Simulation summary

According to DFT-PBE, the (1 0 0) face of rutile titanium(IV) oxide in P42/mnm, #136 (4.6 Å thin film) has a surface formation energy of 0.56 J/m2. Measurements on TiO2 (rutile, P42/mnm) find a mean surface energy of 2.2 J/m² (calorimetry).

According to DFT-PBE, AgCuAl6 in Pmmm, #47 has a unit cell dimension a of 2.848 Å, a unit cell dimension b of 5.716 Å and a cell length c of 7.832 Å.

At the TPSS level, Ti_Hf in rocksalt hafnium(IV) carbide (1 out of 16) (remark: doubtful: it includes the strain energy of another functional's geometry) shows a substitution energy E_sub of 0.58 eV.

At the DFT (LDA) level, BiSbBr6 in C2 (remark: doubtful: it includes the strain energy of another functional's geometry) shows a mixing energy relative to BiBr3 and SbBr3 in the C2/m structure of 0.297 meV/atom.

At the DFT-PBE level, the (11-20) face of PdNiBi2 in P-3m1, #164 (4.3 Å thin film) shows a D(E) averaged from about 0.2 eV below to about 0.2 eV above EF of 0.564 states/eV per atom.

At the DFT (LDA) level, Ta2NbWO8 in P-1, #2 (remark: doubtful: it includes the strain energy of another functional's geometry) shows an E_f of -2.93 eV per atom.

According to DFT-r2SCAN, MoH in P42/mmc, #131 has a D(E) averaged from about 0.4 eV below to about 0.4 eV above EF of 0.521 states/eV per atom.

According to DFT-PBEsol, neutral C_i in germanium-IV (supercell size: 32 atoms) has a maximum host-atom displacement of 0.748 Å.

According to HSE06@PBE, wurtzite MgTe in P63mc has a calculated smallest direct gap of 3.291 eV. Experimentally, it has a band gap of 3.49 eV (β, wurtzite, direct).

At the DFT-r2SCAN level, Au5Sn in R32, #155 (remark: doubtful) shows a D(E) averaged from about 0.4 eV below to about 0.4 eV above EF of 0.238 states/eV per atom.

At the DFT-PBEsol level, neutral Va_O (site 2 of 2) in barium metastannate in Cmmm, #65 (-1.2% biaxial strain in the (110) plane, 30-atom supercell) shows a calculated widest gap in the density of states around EF of 0.553 eV and a calculated energy of the lowest unoccupied state relative to the highest occupied state of 0.553 eV. When undoped BaSnO3 (perovskite, Pm-3m) is measured, the band gap is 3.1 eV.

According to DFT-r2SCAN, a neutral C vacancy (site 4 of 5) in MoSi4C5 in P3m1 (40-atom cell, from the pure elements) has an energy of formation of 2.76 eV.

According to DFT-HSE06, CrGaS2Br2 in Pmm2 has a calculated electronic band gap of 1.55 eV.

According to revPBE, the (0001) face of hexagonal close-packed elemental rhodium (6.6 Å thin film) has a D(E) averaged from about 0.2 eV below to about 0.2 eV above EF of 2.308 states/eV per atom.

At the GFN1-xTB (tight binding) level, Sb_Ge (next to 2 Ge and 2 Si) in Ge5Si in Cm, #8 (+1% biaxial strain in the (001) plane, 1/25 doping) shows a calculated energy of the lowest unoccupied state relative to the highest occupied state of 0.000 eV.

According to PBE+D3(BJ), a sheet of BiSbSe2Te in R3m (2 layers) (remark: doubtful) has an ionization potential of 5.53 eV.

At the DFT-PBE level, ilmenite-type ZnTiO3 in R-3 shows an atomic volume of 10.7 Å³/atom.

At the rev-vdW-DF2 level, a two-dimensional (2D) nanosheet of TiMoTe4 in Pmn21, #31 (1 monolayer) (remark: doubtful) shows a WF of 5.18 eV.

At the PBE+D3 level, the (11-20) face of Al2AsBi in R3m, #160 (6.3 Å thin film) (remark: doubtful: it includes the strain energy of another functional's geometry) shows a surface formation energy of 0.65 J/m2.

According to DFT-PBE, the (001) surface of S in Cmmm (7.7 Å film) has a WF of 4.73 eV. When S (Fddd) is measured, the work function is 5.4 eV.

According to DFT-PBEsol, O_N (next to 3 In and 3 Sc) in Sc4In3N7 in P-1, #2 (1 out of 14) has a substitution energy E_sub of -2.31 eV.

According to PET-OMAD-S (machine-learned potential), Ga3BP4 in R3m, #160 has an E_f of -0.24 eV per atom.

According to DFT (LDA), Hf2SnSiO8 in I-4m2 has an atomic volume of 11.6 Å³/atom.

At the MACE-MPA-0 (machine-learned potential) level, Y2TaNbO8 in P1, #1 shows an atomic volume of 12.4 Å³/atom.

According to PET-OMat-S (machine-learned potential), Al2Ga2AsPSb2 in Pm, #6 has a Voigt–Reuss–Hill shear modulus of 32.33 GPa, an E_Hill of 80.99 GPa, a maximum phonon frequency at Γ (simulation cell) of 360.8 1/cm, a mixing energy relative to AlGaPSb and AlGaAsSb in the Pm structure of 2.591 meV/atom, a Poisson's ratio from the Hill-averaged bulk and shear moduli of 0.252 and an empirically predicted hardness HV of 4.882 GPa.

At the DFT-PBE level, Ti substituting for Cr in Cr in Im-3m (6.25% Ti) shows a D(E) averaged from about 0.4 eV below to about 0.4 eV above EF of 0.681 states/eV per atom.

At the SCAN level, the (11-20) face of ordered Sc0.5Al0.5N in R-3m, #166 (4.6 Å thin film) shows an EA of 3.32 eV.

According to vdW-DF-cx, the (11-20) face of AlBNSb in P3m1, #156 (3.4 Å thin film) (remark: doubtful: it includes the strain energy of another functional's geometry) has a surface formation energy of 0.49 J/m2.

At the DFT-PBEsol level, the (1 0 0) face of GeSi5 in Imm2, #44 (hydrogen-terminated film, 3.9 Å thick) shows a centre-to-centre vertical distance between the film's highest and lowest atoms other than hydrogen of 1.934 Å and a shortest distance between non-H atoms of 2.342 Å.

According to SCAN, S substituting for N (next to 3 Ru and 3 Ti) in RuZrTiN3 in P3m1 (16.7% S) has a D(E) averaged from about 0.4 eV below to about 0.4 eV above EF of 0.335 states/eV per atom.

According to DFT-r2SCAN, Ag_Mg in MgW in Cmmm, #65 (-1% biaxial strain in the (010) plane, 1/18 doping) (remark: doubtful: it includes the strain energy of another functional's geometry) has a substitution energy E_sub of 0.12 eV.

According to MACE-MPA-0 (machine-learned potential), the (11-20) surface of Sn2GeSi in R3m (8.6 Å film, hydrogen-capped) has an excess energy per unit surface area vs. the bulk and free H2 molecules of 0.302 J/m2.